Calculated properties

SnSi₅C₆ (No. 156) was studied in GFN1-xTB (tight binding), where its directional harmonic mean hole mass ⟨1/mh*⟩⁻¹ equals 1.214 m₀, its arithmetic mean of the Voigt and Reuss shear moduli equals 124.3 GPa, its VRH Young's modulus equals 309.1 GPa, its single-crystal elastic constant C11 equals 397.1 GPa and its single-crystal elastic constant C12 equals 127.8 GPa.